Simulation summary

Task: estimate the HSE06 result for BaZn2Si2 (space group I4/mmm).
Answer: density of states within about 0.2 eV of the Fermi level 0.139 states/eV per atom

Task: estimate the vdW-DF-cx result for Hf2TaSe4Te2 (space group P3m1) ([1-100] axis strained uniaxially by -0.5%).
Answer: density of states within about 0.2 eV of the Fermi level 0.379 states/eV per atom

Task: estimate the r2SCAN-L result for Ta3Rh (space group Pm-3n).
Answer: density of states within about 0.2 eV of the Fermi level 0.485 states/eV per atom

Task: estimate the r2SCAN+SOC result for BaPt3 (space group R-3m) ([11-20] axis strained uniaxially by -4.5%).
Answer: density of states within about 0.2 eV of the Fermi level 0.499 states/eV per atom, mean Fermi velocity 4.804 10⁵ m/s, energy relative to the unstrained cell 37.66 meV/atom and uniaxial stress, positive in tension -10.63 GPa

Q: What does LDA give for Sr2Al3Ge (space group R-3m) (at the lattice parameters of Sr2Al3Sn)?
A: The density of states within about 0.2 eV of the Fermi level is 0.470 states/eV per atom.

Task: estimate the r2SCAN result for Ti3Ru (space group Immm) (at the lattice parameters of Zr3Ru).
Answer: density of states within about 0.2 eV of the Fermi level 1.170 states/eV per atom and mean Fermi velocity 1.938 10⁵ m/s

Q: What does r2SCAN give for platinum digermanide (space group Pnnm)?
A: The density of states within about 0.2 eV of the Fermi level is 0.349 states/eV per atom, the Drude plasma energy (mean over directions) is 4.323 eV and the resistivity times mean free path, ρλ (mean over directions) is 17.18 10⁻¹⁶ Ω m².

Task: estimate the PBEsol result for Ta2CoAl3 (space group R-3m) (at 10 GPa).
Answer: density of states within about 0.2 eV of the Fermi level 0.745 states/eV per atom, Drude plasma energy (mean over directions) 3.783 eV, Drude plasma energy (in the basal plane) 3.729 eV, Drude plasma energy (along c) 3.890 eV, resistivity times mean free path, ρλ (mean over directions) 12.05 10⁻¹⁶ Ω m² and resistivity times mean free path, ρλ (in the basal plane) 12.70 10⁻¹⁶ Ω m²

Task: estimate the PBEsol result for MnCo4Al2In (space group Pmmm).
Answer: density of states within about 0.2 eV of the Fermi level 0.556 states/eV per atom, spin polarisation near the Fermi level 49.56 % and largest spin moment on one atom 2.690 μB

Task: estimate the HSE06 result for Cd7Sn (space group Fm-3m) (on the lattice of Ag7Sn).
Answer: density of states within about 0.2 eV of the Fermi level 0.275 states/eV per atom

Task: estimate the HSE12 result for Y2CuNi (space group P4/mmm).
Answer: density of states within about 0.2 eV of the Fermi level 0.594 states/eV per atom

Task: estimate the r2SCAN+SOC result for WMoIrCo (space group Pmmm) (+2.4% (001) biaxial strain).
Answer: density of states within about 0.2 eV of the Fermi level 0.519 states/eV per atom, mean Fermi velocity 5.830 10⁵ m/s, energy relative to the unstrained cell 25.81 meV/atom and mean in-plane stress, positive in tension 12.09 GPa